With r2SCAN+rVV10, we obtain for stannite-type InZn₂CuSe₄ a magnetic moment of 0.00 μB per atom.

With r2SCAN, we obtain for Al₉Co₃Nd₂ in Cmcm, #63 (remark: 4f moments left out) a magnetic moment of 0.00 μB per atom.

Calculations on AgNa₂As in Cmcm, #63 with r2SCAN yield a magnetic moment of 0.00 μB per atom.

With r2SCAN, we obtain for AlTiZr in P6₃/mmc, #194 a magnetic moment of 0.00 μB per atom.

With r2SCAN, we obtain for hexagonal GaYO₃ in P6₃cm, #185 a magnetic moment of 0.00 μB per atom.

Calculations on Bi₃CuZr₅ in P6₃/mcm, #193 with r2SCAN yield a magnetic moment of 0.00 μB per atom.

With r2SCAN, we obtain for CrTiAs in P6̄2m, #189 a magnetic moment of 0.70 μB per atom.

With r2SCAN+rVV10, we obtain for ordered CdTe₀.₈S₀.₂ in P3m1, #156 a magnetic moment of 0.00 μB per atom.

With r2SCAN, we obtain for BaAl2H8 in P4/mnc a magnetic moment of 0.00 μB per atom.

With r2SCAN+rVV10, we obtain for SrBr₂·H₂O in Pnma, #62 a magnetic moment of 0.00 μB per atom.

With r2SCAN, we obtain for NaCl-type LaO a magnetic moment of 0.00 μB per atom.

Calculations on Sc₅YN₆ in C2/m, #12 with r2SCAN yield a magnetic moment of 0.00 μB per atom.

With r2SCAN, we obtain for ordered GaSb₀.₅P₀.₅ in I4̄2d, #122 a magnetic moment of 0.00 μB per atom.

With r2SCAN+rVV10, we obtain for rock-salt PbS a magnetic moment of 0.00 μB per atom.

With r2SCAN+rVV10, we obtain for ScLaO₃ in Imma, #74 a magnetic moment of 0.00 μB per atom.

Calculations on Al₅Fe₁₂Dy₂ in R3m, #160 with r2SCAN (remark: 4f moments left out) yield a magnetic moment of 1.53 μB per atom.

Calculations on Dy2Mo2O7 in Fd-3m with r2SCAN (remark: 4f moments left out) yield a magnetic moment of 0.36 μB per atom.

Calculations on Sc₄SiS₂ in Cmcm, #63 with r2SCAN yield a magnetic moment of 0.00 μB per atom.

With r2SCAN+rVV10, we obtain for Ba₂TeSe₂ in I4/mmm, #139 a magnetic moment of 0.00 μB per atom.

In experiments on CoFe3 (phase not stated), the saturation moment per atom is 2.5 μB (approximate peak value of Fe-Co alloys near this composition). With r2SCAN, we obtain for CoFe₃ in P4/mmm, #123 a magnetic moment of 2.44 μB per atom.

Calculations on Y2MnAl3 in R-3m with r2SCAN yield a magnetic moment of 0.59 μB per atom.

With r2SCAN+rVV10, we obtain for YSb₃Se₆ in P2₁/m, #11 a magnetic moment of 0.00 μB per atom.

With r2SCAN, we obtain for SnHfF₆ in Fm3̄m, #225 a magnetic moment of 0.00 μB per atom.

Calculations on KClO4 in Pnma with r2SCAN yield a magnetic moment of 0.00 μB per atom.

With r2SCAN, we obtain for SrAsF₅ in Pbcm, #57 a magnetic moment of 0.00 μB per atom.

With r2SCANh, we obtain for half-Heusler TiRhSb in F-43m a magnetic moment of 0.00 μB per atom.

Calculations on Ag2MgSiSe2S2 in C2 with r2SCAN yield a magnetic moment of 0.00 μB per atom.

With r2SCAN, we obtain for scheelite-type CaSeO₄ a magnetic moment of 0.00 μB per atom.

When Al3Co20B6 (Fm-3m) is measured, the saturation moment per atom is 0.462 μB (tau (Cr23C6 type), per Co atom, extrapolated to 0 K and infinite field). With r2SCAN, we obtain for Cr23C6-type Al₃Co₂₀B₆ a magnetic moment of 0.80 μB per atom.

Calculations on In₂SrP₂ in P6₃/mmc, #194 with r2SCAN yield a magnetic moment of 0.00 μB per atom.

Calculations on spinel In₂ZnO₄ in Fd3̄m, #227 with r2SCAN yield a magnetic moment of 0.00 μB per atom.

With r2SCAN+rVV10, we obtain for SrRbCl₃ in R3̄, #148 a magnetic moment of 0.00 μB per atom.